Crystal & Symmetry & Theory & Result & lab value \\
\hline
MgHfGe3O9 & R-3 & DD-r2SCANH with spin-orbit coupling & computed band gap 7.15 eV & - \\
Li2Si4O9 & C2/c & r2SCAN & shear modulus 47 GPa; Young's modulus 113 GPa & - \\
Tb2Cs3Te2BrCl4 & Pmmn, #59 & r2SCAN+rVV10 & mean electron effective mass 0.82 m_e & - \\
ordered ZnSnAs0.5P1.5(0 0 1) & C2, #5 & r2SCAN & surface energy 0.76 J/m2 & - \\
SnHgAg2TeSe3 & Cm, #8 & r2SCAN+rVV10 & density 6.46 g/cm³; energy above competing phases 31 meV/atom; cohesive energy 2.85 eV/atom & - \\
Pb2K2O3 & I213, #199 & G0W0 from r2SCAN (with r2SCAN's spin-orbit coupling added) & computed least direct gap by G0W0 with spin-orbit coupling 2.44 eV; computed excess of the least direct gap over the band gap by G0W0 with spin-orbit coupling 0.02 eV & - \\
W2ZrO8 & P-1, #2 & r2SCAN+rVV10 & computed band gap 2.00 eV & W2ZrO8 (P213): band gap 4.0 eV (powder) \\
MgAg2GeS4 & I-42m, #121 & r2SCAN & shear modulus 17 GPa; Young's modulus 47 GPa & - \\
Mo2RbO4F5 & Pnma, #62 & HSE06+D3 & net magnetic moment 0.00 μB/atom & - \\
TlNb3O8 & Pmmn & r2SCAN & net magnetic moment 0.00 μB/atom & - \\
zinc-blende AlP & F-43m, #216 & HSE06 & computed least direct gap 4.17 eV & smallest direct gap 3.63 eV (zincblende, 4 K, optical) \\
Hg4Ti5 & I4/mmm, #139 & r2SCAN & formation energy -0.08 eV/atom & - \\